{"compound": "a-InGaZnO4 (6.9 OH/nm²)", "system": "band of the Ga-O stretch of OH bonded to Ga (the lower in wavenumber of 2 such; one mode per cell) at the reacting site before the step O-H* + O-AlCl2* → (O)2AlCl* + HCl (earlier: AlCl3 monomer binds at O-H and loses Cl as HCl), 1.2 nm² cell", "method": "r²SCAN+rVV10", "remark": "such values missed their lab check in r2SCAN+rVV10; one small patch, and a learned potential made the glass; other bonds also changed, which the equation doesn't show", "vibrational frequency in the harmonic approximation [cm^-1]": 628}
{"compound": "Al(CH3)2Cl adsorbed on Al/Ni-terminated NiAl(110) precovered with 2.4 dmap per nm²", "system": "1.64 nm² cell, dmap: 1-dimethylamino-2-propoxide", "method": "optB88-vdW//rev-vdW-DF2", "remark": "the same calculation in rev-vdW-DF2 missed its lab check on clean surfaces; the layer has a lower arrangement that the search missed; the clean surface's cell may differ in width", "shift in adsorption energy vs. the clean surface (positive if weaker) [eV]": 0.42}